Simulation summary

- FeAuSb6 in C2/m, #12: r2SCAN+rVV10 unsigned on-site spin magnetic moment (Fe, w/ SOC) 0.74 μ_B, total spin magnetization with SOC 0.71 μB per formula unit